Mg3P2 (Ia-3): theory against experiment

Lattice constant a
- experiment: 12.03 Å (cubic, anti-Mn2O3 type)
- calculated, r2SCAN meta-GGA: 12.01 Å
- calculated, DFT-LDA: 11.89 Å
- calculated, GGA-PBE: 12.06 Å

Formation energy
- experiment: -464.6 kJ/mol, or -0.9631 eV/atom (formation enthalpy, 298 K, relative to white phosphorus)
- experiment: -464.42 kJ/mol, or -0.96269 eV/atom (formation enthalpy, 298 K)
- experiment: -464 kJ/mol, or -0.962 eV/atom (formation enthalpy, 298 K)
- experiment: -466 kJ/mol, or -0.966 eV/atom (formation enthalpy, cubic)
- calculated, GGA-PBE: -0.698 eV/atom
- calculated, DFT-LDA: -0.691 eV/atom
- calculated, r2SCAN meta-GGA: -0.824 eV/atom
- calculated, GGA-PBEsol: -0.659 eV/atom
- calculated, PET-OMat-S (machine-learned potential): -0.683 eV/atom
- calculated, r²SCAN+rVV10: -0.812 eV/atom
- calculated, MACE-MPA-0 (machine-learned potential): -0.681 eV/atom